Simulation summary

## Hg4Te3Se in Pmn21, (110) surface
r2SCAN+rVV10 results
ionization energy: 5.26 eV

## tetragonal ordered ZnTe₀.₅S₀.₅(102) surface in I4̄2d
DFT (r2SCAN) results
ionization energy: 5.77 eV

## γ-CuI in F-43m, (100) surface
DFT (r2SCAN) results
ionization energy: 5.21 eV
experiment: CuI (F-43m): ionisation energy 6 eV (photoemission threshold)

## monoclinic YSb₃S₆(001) surface in P2₁/m
DFT (r2SCAN) results
ionization energy: 6.00 eV

## tetragonal tricalcium aluminate(001) surface in I4/mmm
DFT (r2SCAN) results
ionization energy: 4.42 eV

## monoclinic Ba₂Sr(BO₃)₂(001) surface in C2/m
DFT (r2SCAN) results
ionization energy: 4.28 eV

## monoclinic NaP₄N₇(100) surface in C2/c
DFT (r2SCAN) results
ionization energy: 5.51 eV

## orthorhombic ZnBeGe₂N₄(010) surface in Pmn2₁
DFT (r2SCAN) results
ionization energy: 5.78 eV

## calcite-type magnesium carbonate(101̄4) surface
DFT (r2SCAN) results
ionization energy: 7.10 eV

## tetragonal Pb₃SnTe₄(110) surface in P4/mmm
r2SCAN+rVV10 results
ionization energy: 4.53 eV

## tetragonal Ti₂Sn₃O₁₀(110) surface in P4̄2₁m
DFT (r2SCAN) results
ionization energy: 7.74 eV

## monoclinic Rb₂Th(AsO₄)₂(110) surface in P2₁/c
r2SCAN+rVV10 results
ionization energy: 5.73 eV

## BeCdGe2P4 in I-4, (100) surface
DFT (r2SCAN) results
ionization energy: 5.25 eV

## orthorhombic Sr₄FeIrO₈(010) surface in Cmmm
DFT (r2SCAN) results
ionization energy: 2.96 eV

## trigonal KNaSO₄(112̄0) surface in P3m1
DFT (r2SCAN) results
ionization energy: 6.36 eV

## B3 magnesium telluride(110) surface
DFT (r2SCAN) results
ionization energy: 6.11 eV